{"formula": "trigonal Na3YBi2", "sg": "P-3m1", "xc": "r2SCAN+rVV10", "DOS effective mass of electrons mde [m_0]": 2.44, "minimum directional electron effective mass [m_0]": 0.40, "heaviest principal electron mass [m_0]": 3.11, "energy of the next band above the CBM at the same k-point, relative to the CBM [eV]": 1.16, "DOS effective mass md* for holes [m_0]": 1.29, "minimum eigenvalue of the hole effective-mass tensor [m_0]": 0.13}
{"formula": "rhombohedral Ba2BiPaO6", "sg": "R-3", "xc": "r²SCAN", "DOS effective mass of electrons mde [m_0]": 40.24, "energy of the next band above the CBM at the same k-point, relative to the CBM [eV]": 0.44, "DOS effective mass md* for holes [m_0]": 2.05, "minimum eigenvalue of the hole effective-mass tensor [m_0]": 0.97, "effective hole mass mh* along the direction of largest mass [m_0]": 1.02, "VB1–VB2 splitting at the VBM [eV]": 1.33}
{"formula": "rhombohedral CaIn2P2", "sg": "R-3m", "xc": "r²SCAN", "DOS effective mass of electrons mde [m_0]": 0.583, "minimum directional electron effective mass [m_0]": 0.202, "heaviest principal electron mass [m_0]": 0.344, "energy of the next band above the CBM at the same k-point, relative to the CBM [eV]": 0.50, "DOS effective mass md* for holes [m_0]": 0.383, "minimum eigenvalue of the hole effective-mass tensor [m_0]": 0.088}
{"formula": "RbHgBr3", "sg": "Pnma", "xc": "r2SCAN+rVV10", "DOS effective mass of electrons mde [m_0]": 0.68, "minimum directional electron effective mass [m_0]": 0.58, "heaviest principal electron mass [m_0]": 0.87, "energy of the next band above the CBM at the same k-point, relative to the CBM [eV]": 1.35, "DOS effective mass md* for holes [m_0]": 3.95, "minimum eigenvalue of the hole effective-mass tensor [m_0]": 0.46}
{"formula": "trigonal TaMoSe3Br", "sg": "P3m1", "xc": "r2SCAN+D4", "DOS effective mass of electrons mde [m_0]": 2.02, "minimum energy separation to the next conduction band for states near the CBM [eV]": 1.29, "minimum directional electron effective mass [m_0]": 0.51, "energy of the next band above the CBM at the same k-point, relative to the CBM [eV]": 1.43, "DOS effective mass md* for holes [m_0]": 3.04, "minimum energy spacing between the highest and second-highest valence bands near the band edge [eV]": 0.93}
{"formula": "trigonal SbTeI", "sg": "P3m1", "xc": "r2SCAN+rVV10", "DOS effective mass of electrons mde [m_0]": 0.49, "minimum directional electron effective mass [m_0]": 0.38, "heaviest principal electron mass [m_0]": 0.78, "energy of the next band above the CBM at the same k-point, relative to the CBM [eV]": 0.40, "DOS effective mass md* for holes [m_0]": 1.50, "minimum eigenvalue of the hole effective-mass tensor [m_0]": 0.55}
{"formula": "hexagonal AlS", "sg": "P63/mmc", "xc": "r2SCAN+rVV10", "DOS effective mass of electrons mde [m_0]": 1.22, "minimum directional electron effective mass [m_0]": 0.51, "heaviest principal electron mass [m_0]": 0.62, "energy of the next band above the CBM at the same k-point, relative to the CBM [eV]": 0.46, "DOS effective mass md* for holes [m_0]": 3.16, "minimum eigenvalue of the hole effective-mass tensor [m_0]": 0.28}
{"formula": "cubic ZnAl2S4", "sg": "Fd-3m", "xc": "r²SCAN", "DOS effective mass of electrons mde [m_0]": 0.90, "minimum directional electron effective mass [m_0]": 0.44, "heaviest principal electron mass [m_0]": 0.44, "energy of the next band above the CBM at the same k-point, relative to the CBM [eV]": 0.00, "DOS effective mass md* for holes [m_0]": 5.65, "minimum eigenvalue of the hole effective-mass tensor [m_0]": 0.75}
{"formula": "3R-ZrCl2", "sg": "R3m", "xc": "r²SCAN", "DOS effective mass of electrons mde [m_0]": 2.70, "minimum directional electron effective mass [m_0]": 0.81, "heaviest principal electron mass [m_0]": 0.92, "energy of the next band above the CBM at the same k-point, relative to the CBM [eV]": 1.09, "DOS effective mass md* for holes [m_0]": 3.33, "minimum eigenvalue of the hole effective-mass tensor [m_0]": 0.47}
{"formula": "rhombohedral Mg5SiSb2", "sg": "R-3m", "xc": "r2SCAN+rVV10", "DOS effective mass of electrons mde [m_0]": 1.41, "minimum directional electron effective mass [m_0]": 0.20, "heaviest principal electron mass [m_0]": 29.92, "energy of the next band above the CBM at the same k-point, relative to the CBM [eV]": 0.33, "DOS effective mass md* for holes [m_0]": 0.51, "minimum eigenvalue of the hole effective-mass tensor [m_0]": 0.13}
{"formula": "tetragonal AgHg2AsBr2", "sg": "I-42d", "xc": "r²SCAN", "DOS effective mass of electrons mde [m_0]": 0.15, "minimum directional electron effective mass [m_0]": 0.15, "heaviest principal electron mass [m_0]": 0.18, "energy of the next band above the CBM at the same k-point, relative to the CBM [eV]": 3.08, "DOS effective mass md* for holes [m_0]": 1.16, "minimum eigenvalue of the hole effective-mass tensor [m_0]": 1.09}
{"formula": "monoclinic ReAlSi", "sg": "C2/m", "xc": "r2SCAN+rVV10", "DOS effective mass of electrons mde [m_0]": 0.78, "minimum directional electron effective mass [m_0]": 0.29, "heaviest principal electron mass [m_0]": 0.97, "energy of the next band above the CBM at the same k-point, relative to the CBM [eV]": 1.59, "DOS effective mass md* for holes [m_0]": 0.78, "minimum eigenvalue of the hole effective-mass tensor [m_0]": 0.18}
{"formula": "orthorhombic AuTe2Br", "sg": "Cmcm", "xc": "r2SCAN+rVV10", "DOS effective mass of electrons mde [m_0]": 1.00, "minimum directional electron effective mass [m_0]": 0.15, "heaviest principal electron mass [m_0]": 1.04, "energy of the next band above the CBM at the same k-point, relative to the CBM [eV]": 0.11, "DOS effective mass md* for holes [m_0]": 1.88, "minimum eigenvalue of the hole effective-mass tensor [m_0]": 1.01}
{"formula": "trigonal GaSeI", "sg": "P3m1", "xc": "r2SCAN+D4", "DOS effective mass of electrons mde [m_0]": 0.17, "minimum energy separation to the next conduction band for states near the CBM [eV]": 3.96, "minimum directional electron effective mass [m_0]": 0.15, "heaviest principal electron mass [m_0]": 0.27, "energy of the next band above the CBM at the same k-point, relative to the CBM [eV]": 4.10, "DOS effective mass md* for holes [m_0]": 3.46}
{"formula": "tetragonal Li2MgCdSb2", "sg": "I-42d", "xc": "r²SCAN", "DOS effective mass of electrons mde [m_0]": 0.60, "minimum directional electron effective mass [m_0]": 0.33, "heaviest principal electron mass [m_0]": 0.37, "energy of the next band above the CBM at the same k-point, relative to the CBM [eV]": 0.12, "DOS effective mass md* for holes [m_0]": 1.08, "minimum eigenvalue of the hole effective-mass tensor [m_0]": 0.40}
{"formula": "trigonal CaMnZnP2", "sg": "P3m1", "xc": "r²SCAN", "DOS effective mass of electrons mde [m_0]": 1.71, "minimum directional electron effective mass [m_0]": 0.61, "heaviest principal electron mass [m_0]": 2.24, "energy of the next band above the CBM at the same k-point, relative to the CBM [eV]": 0.26, "DOS effective mass md* for holes [m_0]": 0.68, "minimum eigenvalue of the hole effective-mass tensor [m_0]": 0.37}
{"formula": "tetragonal Mg3Zn2O5", "sg": "I4/mmm", "xc": "r²SCAN", "DOS effective mass of electrons mde [m_0]": 0.30, "minimum directional electron effective mass [m_0]": 0.30, "heaviest principal electron mass [m_0]": 0.32, "energy of the next band above the CBM at the same k-point, relative to the CBM [eV]": 2.30, "DOS effective mass md* for holes [m_0]": 4.79, "minimum eigenvalue of the hole effective-mass tensor [m_0]": 0.61}
{"formula": "MgZrN2", "sg": "I41/amd", "xc": "r²SCAN", "DOS effective mass of electrons mde [m_0]": 0.40, "minimum directional electron effective mass [m_0]": 0.21, "heaviest principal electron mass [m_0]": 1.51, "energy of the next band above the CBM at the same k-point, relative to the CBM [eV]": 2.16, "DOS effective mass md* for holes [m_0]": 1.30, "minimum eigenvalue of the hole effective-mass tensor [m_0]": 0.52}
{"formula": "cubic SrSnS2", "sg": "Fd-3m", "xc": "r²SCAN", "DOS effective mass of electrons mde [m_0]": 1.02, "minimum directional electron effective mass [m_0]": 0.38, "heaviest principal electron mass [m_0]": 0.38, "energy of the next band above the CBM at the same k-point, relative to the CBM [eV]": 0.69, "DOS effective mass md* for holes [m_0]": 1.65, "minimum eigenvalue of the hole effective-mass tensor [m_0]": 0.71}
{"formula": "monoclinic RbSbO2", "sg": "C2/c", "xc": "r²SCAN", "DOS effective mass of electrons mde [m_0]": 1.08, "minimum directional electron effective mass [m_0]": 0.66, "heaviest principal electron mass [m_0]": 1.80, "energy of the next band above the CBM at the same k-point, relative to the CBM [eV]": 1.59, "DOS effective mass md* for holes [m_0]": 7.05, "minimum eigenvalue of the hole effective-mass tensor [m_0]": 1.15}
{"formula": "needle-like SrHfSe3", "sg": "Pnma", "xc": "r2SCAN+rVV10", "DOS effective mass of electrons mde [m_0]": 0.65, "minimum directional electron effective mass [m_0]": 0.25, "heaviest principal electron mass [m_0]": 1.44, "energy of the next band above the CBM at the same k-point, relative to the CBM [eV]": 0.27, "DOS effective mass md* for holes [m_0]": 0.49, "minimum eigenvalue of the hole effective-mass tensor [m_0]": 0.27}
{"formula": "tetragonal PbBI5", "sg": "I-4", "xc": "r2SCAN+rVV10", "DOS effective mass of electrons mde [m_0]": 2.56, "minimum directional electron effective mass [m_0]": 0.23, "heaviest principal electron mass [m_0]": 2.82, "energy of the next band above the CBM at the same k-point, relative to the CBM [eV]": 0.23, "DOS effective mass md* for holes [m_0]": 2.82, "minimum eigenvalue of the hole effective-mass tensor [m_0]": 0.14}
{"formula": "Si7AsH7", "sg": "P1", "xc": "r2SCAN+rVV10", "DOS effective mass of electrons mde [m_0]": 1.89, "minimum directional electron effective mass [m_0]": 0.16, "heaviest principal electron mass [m_0]": 7.77, "energy of the next band above the CBM at the same k-point, relative to the CBM [eV]": 0.46, "DOS effective mass md* for holes [m_0]": 0.86, "minimum eigenvalue of the hole effective-mass tensor [m_0]": 0.16}
{"formula": "tetragonal AcAsO4", "sg": "I41/a", "xc": "r²SCAN", "DOS effective mass of electrons mde [m_0]": 0.40, "minimum directional electron effective mass [m_0]": 0.38, "heaviest principal electron mass [m_0]": 0.42, "energy of the next band above the CBM at the same k-point, relative to the CBM [eV]": 1.89, "DOS effective mass md* for holes [m_0]": 12.34, "minimum eigenvalue of the hole effective-mass tensor [m_0]": 5.25}